Computed values

r2SCAN run on CsNiCuP2 [P4/nmm, #129] finished: bulk modulus = 43 GPa